Simulation summary

Calculations on one impact of a neutral 25 eV H atom on amorphous SiO2 grafted with 4.1 Si-CH3 per nm² (0° incidence, aim 0.1 Å from the highest Si atom, line of flight 1.28 Å from H at +1.7 Å and 1.40 Å from C at +0.8 Å relative to the top, T_slab = 0 K) with r2SCAN molecular dynamics (remark: the pseudopotentials make the closest collision's repulsion too low; one trajectory, not a mean; a learned potential made the glass) yield a greatest recoil energy of any of the slab's Si atoms of 2.59 eV, a greatest recoil energy of any of the slab's C atoms of 0.34 eV and a greatest recoil energy of any of the slab's H atoms of 0.09 eV.